Simulation summary

[G0W0@r2SCAN (with r2SCAN's spin-orbit coupling added)] AlPoI (Pnma): calculated E_g^dir (G0W0+SOC) = 2.74 eV, calculated G0W0+SOC direct–fundamental gap difference = 0.00 eV
[G0W0@r2SCAN (with r2SCAN's spin-orbit coupling added)] Sr₁₀Sb₂Te₇ (I4̄m2): calculated E_g^dir (G0W0+SOC) = 1.46 eV, calculated G0W0+SOC direct–fundamental gap difference = 0.00 eV